First-principles data

compound & space group & case & theory & theoretical direct gap E$_{g}$^dir [eV] \\
\hline
monoclinic Rb$_{5}$Li$_{6}$B$_{11}$O$_{22}$ & C2, no. 5 & at the r2SCAN geometry & G0W0@r2SCAN, plus r2SCAN's shift by spin-orbit coupling & 7.93 \\